Simulation summary

crystal  symmetry  case  functional  remark  electron effective mass [m_e]
HfSi3C4  #156  at 10 GPa  r²SCAN  doubtful  0.83